Computed values

Within hybrid DFT (HSE06), an interstitial copper atom in B4C in Cm, no. 8 is found to have a distance from the Cu atom to its nearest neighbour, B (charge +1) of 1.98 Å and a distance from the Cu atom to its nearest neighbour, B (charge -1) of 1.94 Å.